HSE06 hybrid DFT predicts that rubidium lanthanum iodide (RbLa2I5) (No. 140) has a theoretical least direct gap of 0.80 eV.

HSE06 hybrid DFT predicts that Ca2BeN2 (Ibam) has a theoretical least direct gap of 2.75 eV.